Calculated properties

Task: estimate the r²SCAN result for the (001) antiphase boundary in cubic trinickel silicide (space group #221) (1/2[110] translation across the fault plane) (remark: this method missed its lab check; a lower, probably false magnetic state was set aside).
Answer: fault energy 609 mJ/m²

Q: What does RPBE on r²SCAN geometries give for the intrinsic I_1 fault on the (0001) plane in hexagonal hafnium metal (space group #194) (ε_zz = +3% (z ∥ plane normal), enthalpy at the corresponding fixed σ_zz) (remark: not checked against measurements)?
A: The fault energy is 137 mJ/m².

Q: What does r²SCAN give for the ISF lying in the (111) plane of cubic carborundum (space group #216) (electron concentration 2×10²⁰ cm⁻³) (remark: not checked against measurements)?
A: The fault energy is 26.1 mJ/m².

Task: estimate the LDA on r²SCAN geometries result for the extrinsic stacking fault on (111) in Pt (space group Fm-3m) (remark: not checked against measurements).
Answer: fault energy 335 mJ/m²

Q: What does PBEsol on r²SCAN geometries give for the intrinsic I_1 fault on the (0001) plane in hexagonal rhenium (space group #194) (compressed by 3% perpendicular to the plane, with the work term for that constant stress included) (remark: not checked against measurements)?
A: The fault energy is 58.6 mJ/m².

Task: estimate the HSE06 on r²SCAN geometries result for the coherent twin boundary with (111) as the twin plane in cubic boron monoarsenide (space group #216) (ortho-twin, ε_∥ = −2% (biaxial)) (remark: not checked against measurements).
Answer: fault energy -8.3 mJ/m²

Task: estimate the r²SCAN result for the (110) antiphase boundary in cubic zinc monoselenide (space group #216) (after lateral sliding from ideal registry, at −3% strain along the plane normal, accounting for work done against the constant load) (remark: not checked against measurements).
Answer: fault energy 1991 mJ/m²

Task: estimate the LDA on r²SCAN geometries result for the antiphase boundary on (110) in InP (space group F-43m) (after sliding sideways from the ideal structure, under 2% tensile biaxial strain in the plane) (remark: not checked against measurements).
Answer: fault energy 357 mJ/m²

Q: What does HSE06 on r²SCAN geometries give for the IDB* inversion domain boundary on (10-10) in hexagonal gallium mononitride (space group #186) (free-hole density of 2×10²⁰ /cm³) (remark: not checked against measurements; the cell has little or no gap)?
A: The fault energy is 308 mJ/m².

Q: What does HSE06 on r²SCAN geometries give for the coherent twin boundary on (111) in GaSb (space group F-43m) (a rotation twin, under 2% tensile biaxial strain in the plane) (remark: not checked against measurements)?
A: The fault energy is 26.0 mJ/m².

Task: estimate the r²SCAN result for the ISF on (111) in a chemically disordered fcc Ir0.75Pt0.25 alloy (no solute redistribution) (remark: this method missed its lab check).
Answer: fault energy 401 mJ/m²

Q: What does RPBE on r²SCAN geometries give for the (111) extrinsic stacking fault in cubic iridium (space group #225) (remark: not checked against measurements)?
A: The fault energy is 336 mJ/m².